With rev-vdW-DF2//r²SCAN+rVV10, we obtain for the reaction O-Zr(NMe2)3* + H2S → O-Zr(NMe2)2(SH)* + HNMe2 (co-reactant's ligand exchange; following O-H* + Zr(NMe2)4 → O-Zr(NMe2)3* + HNMe2; the grafted Zr is bonded to one O and one OH of the surface) on α-cristobalite SiO₂(101) surface with 4.9 single silanol groups/nm² (slab area 1.63 nm² per cell) (remark: r2SCAN+rVV10 missed its lab check on barriers; the starting surface has a lower form) an activation energy from the adsorbed state of 0.27 eV, a TS energy relative to isolated reactants of -0.24 eV, a reverse energy barrier from the product state before desorption of 0.76 eV and a largest energy rise from any state to any later state along the reaction coordinate, including product desorption of 0.94 eV. With RPBE//r²SCAN+rVV10, we obtain for the reaction O-H* + O-AlEt2* → (O)2AlEt* + C2H6 (later ligand exchange; following O-H* + AlEt3 → O-AlEt2* + C2H6; the grafted Al is bonded to one O and one OH of the surface) on hydroxylated hexagonal-phase La₂O₃ (0001) (OH coverage = 10.0 nm⁻²) (periodic surface cell, 1.20 nm²) (remark: r2SCAN+rVV10 missed its lab check on barriers; may be largely strain; other bonds change too) a forward activation energy of 0.85 eV and an energy barrier of the reverse surface reaction, from adsorbed products of 2.22 eV. With r²SCAN+rVV10, we obtain for the reaction Si-H* + PCl3 → Si-PCl2* + HCl (ligand exchange on a hydrogen-ended surface) on H-terminated Si(100)-(2×1) with one H per dimer atom (slab area 1.18 nm² per cell) (remark: not checked against measurements; a lower path may exist) an activation energy from the adsorbed state of 1.87 eV, a TS energy relative to isolated reactants of 1.54 eV, a reverse energy barrier from the product state before desorption of 1.84 eV and a largest energy rise from any state to any later state along the reaction coordinate, including product desorption of 1.87 eV. With RPBE//r²SCAN+rVV10, we obtain for the etch step (*Ge)2(*GeH)Ge• + CH3Cl(g) → (*Ge)2(*GeH)GeCl + CH3(g) (the dangling bond taking Cl from CH3Cl) on Ge(100)-(2×1), with one H on each dimer atom (1.28 nm² cell) (remark: r2SCAN+rVV10 missed its lab check on barriers; semilocal DFT tends to lower or remove radicals' barriers) an activation energy from the adsorbed state of 0.34 eV, a TS energy relative to isolated reactants of 0.53 eV, a backward activation energy Ea,b (adsorbed products as reference) of 0.28 eV and an overall activation barrier including desorption (largest uphill energy difference from any state to a later one) of 0.53 eV.